At the rSCAN level, cubic Cu<sub>6</sub>Li<sub>2</sub>Te<sub>8</sub>TiZr (F-43m) (remark: doubtful: it includes the strain energy of another functional's geometry) shows a LiCu<sub>3</sub>TiTe<sub>4</sub>–LiCu<sub>3</sub>ZrTe<sub>4</sub> mixing energy (P-43m endmembers as reference) of 1.022 meV atom⁻¹.